First-principles data

ordered Mg0.5Zn0.5Se (space group P3m1, No. 156)
functional: GGA-PBEsol
CBM effective mass: 0.13 m_e

ZnBeS2 (space group P3m1, No. 156), -2% uniaxial strain along [0001]
functional: GGA-PBEsol
a-axis length: 3.611 Å
cell length c: 5.836 Å
density: 3.490 g/cm³
mean nearest-neighbour distance: 2.143 Å
shortest Zn–neighbor distance in the first coordination shell: 2.262 Å
d_max from Zn to its first coordination shell: 2.279 Å

TiMoN2 (space group P-6m2)
functional: GGA-PBE
heat of formation: -1.03 eV per atom

cubic BAs (space group F-43m), +1.2% biaxial strain in the (111) plane
functional: GGA-PBEsol
min. optical phonon freq. at Γ (imag. as negative): 675.4 cm⁻¹
direction-averaged lattice contribution to the thermal conductivity at 300 K: 1157 W/m·K
κL (⊥ c, 300 K): 1146 W/m·K
lattice thermal conductivity κL along c at 300 K: 1178 W/m·K
directionally averaged lattice thermal conductivity at 300 K without isotope scattering: 1326 W/m·K
lab value: BAs (zincblende, F-43m): thermal conductivity = 1000 W/(m K) (single crystal, grown by chemical vapor transport); unstrained BAs (cubic, F-43m): thermal conductivity = 1300 W/(m K); unstrained BAs (zincblende, F-43m): thermal conductivity = 1260 W/(m K) (single crystal, 298 K, isotopically pure 10B, highest of many spots, time-domain thermoreflectance)